Computed values

At the ωB97M-V/SMD//B3LYP-D4 level, the aqueous oxidation of the Si-H bond of SiH(SiH3)2-H (a cluster model of silicon) by HO2⁻ (2 further explicit waters, etchant at 1 mol/L, multistep oxidation) (remark: this method missed its lab check; probably too high, as this functional overestimates saddles with a long O-O bond) shows a Gibbs energy of the second transition state relative to the separated reactants (H-O forms, Si-H breaks, O-O breaks and H transfer, 25 °C) of 87.5 kJ/mol.